vdW-DF-cx gives H2Hg2O3 (P-3m1, #164) a lowest zone-centre optic mode frequency (negative when imaginary) of -167.5 1/cm.
DFT-PBEsol gives kesterite Cu2ZnGeTe4 (ε_biax = -0.5% in the (110) plane) (remark: without LO-TO splitting) a highest optical phonon frequency at Γ of 214 1/cm.
vdW-DF3-opt2 predicts that La4O (Pm-3m, #221) (remark: without LO-TO splitting) has a highest optical phonon frequency at Γ of 270 1/cm.
OFR2 gives TiMoRu2 (Cmcm, #63) (remark: doubtful: it includes the strain energy of another functional's geometry) a formation energy of -0.29 eV/atom.
PBEsol+D3(BJ) predicts that LiBeP (R-3m, #166) has an elastic stiffness coefficient c13 of 29.98 GPa, an elastic stiffness coefficient c33 of 141.0 GPa, an elastic stiffness coefficient c44 of 48.08 GPa, a Hill-averaged Poisson ratio of 0.197, a polycrystalline longitudinal elastic wave velocity v_l of 8.666 km/s and a polycrystalline transverse sound velocity of 5.324 km/s.
DFT-PBEsol predicts that BaSrZn2 (P4/mmm) has an elastic stiffness coefficient c13 of 16.23 GPa, an elastic stiffness coefficient c33 of 46.80 GPa, an elastic stiffness coefficient c44 of 21.12 GPa, an isotropically averaged Drude plasma energy of 4.349 eV, an in-plane Drude plasma frequency of 4.644 eV and a free-carrier plasma energy in the c direction of 3.687 eV.
DFT-PBEsol gives CsRbP2F8 (C2) (on the lattice of CsRbAs2F8) a mean distance to the closest neighbouring atom of 1.915 Å and a ⟨d⟩ from the P site to its 4 NNs of 1.719 Å.
DFT-HSE06 predicts that NbN (I41md) (-2.4% biaxial strain in the (001) plane) has a calculated energy gap of 0.69 eV. Experimentally, unstrained NbN (phase not stated) has a band gap of 0 eV (a metal, no gap).